SnHgTl₂I₄ in C2/m, No. 12
functional: r2SCAN+rVV10
energy above hull: 31 meV/atom
cohesive energy: 2.38 eV/atom
density: 6.80 g/cm³
formation energy with spin-orbit coupling: -0.477 eV/atom

MgZn2-type Cd₂Ca
functional: r2SCAN
bulk modulus: 47 GPa

ScCa₂NaCl₈ in P2/m, No. 10
functional: r2SCAN+rVV10
nearest neighbours (Sc–Cl): 2.48 Å
nearest neighbours (Ca–Cl): 2.66 Å
nearest neighbours (Na–Cl): 2.66 Å

TaScBa₂S₆ in P2₁/c, No. 14
functional: r2SCAN
nearest neighbours (Ta–S): 2.44 Å
nearest neighbours (Sc–S): 2.55 Å
nearest neighbours (Ba–S): 3.16 Å

HgZnSe₄C₄N₄ in I4̄, No. 82
functional: r2SCAN
electrons per atom (filled shells, Hg 5d): 10
band centre from the valence band top (filled shells, Hg 5d): -5.87 eV
electrons per atom (filled shells, Zn 3d): 9.9
band centre from the valence band top (filled shells, Zn 3d): -5.50 eV
electrons per atom (filled shells, C 2p): 2.1
band centre from the valence band top (filled shells, C 2p): -4.10 eV

Ir₂YLa₃ in C2/m, No. 12
functional: r2SCAN
net spin moment (with spin-orbit coupling): 0.26 μB per formula unit

VPtTe₄ in C2/m, No. 12
functional: r2SCAN+rVV10
states at the Fermi level per eV per atom of its element (Pt 5d): 0.093
states at the Fermi level per eV per atom of its element (V 3d): 0.76
states at the Fermi level per eV per atom of its element (Te 5s): 0.005
states at the Fermi level per eV per atom of its element (Te 5p): 0.34

CuNi₂Ti₃P₆O₂₄ in P1, No. 1
functional: r2SCAN+U
energy above hull: 37 meV/atom
density: 3.46 g/cm³

L21 InAg₂Nd
functional: r2SCAN
colour CIELAB (L*): 79
colour CIELAB (a*): -2
colour CIELAB (b*): 9
colour CIELAB (C*): 9

double perovskite ReFeCa₂O₆
functional: r2SCAN+U
electron density of states mass: 3.1 m_e
effective density of conduction states at 300 K: 1.4e+20 per cm³
distance to the next conduction band of its spin: 0.00 eV
distance to the conduction bottom of the other spin: 0.49 eV
hole mass: 1.7 m_e
hole density of states mass: 2.8 m_e

RhCo₂ in C2/m, No. 12
functional: r2SCAN
net moment: 1.6 μB/atom

Au2(Se2O5)(SeO3)2 in C2/c
functional: r2SCAN
elastic constant (C46): -4.4 GPa

Fr2PdF5 in P4/mmm
functional: r2SCAN
energy above hull: 0.0 meV/atom
density: 5.75 g/cm³

Ca₃Be₆B₅O₁₆F in P6₃/m, No. 176
functional: r2SCAN
electron mass (in the ab plane): 5.0 m_e
electron mass (along c): 2.5 m_e

LiTcO4·3H2O in P63mc
functional: r2SCAN+rVV10
distance to the next valence band: 0.00 eV

Mg2AgIn in P4/mmm
functional: r2SCAN
elastic constant (C11): 70.5 GPa
elastic constant (C12): 48.4 GPa
elastic constant (C13): 52.9 GPa
elastic constant (C33): 53.0 GPa
elastic constant (C44): 26.7 GPa
elastic constant (C66): 32.6 GPa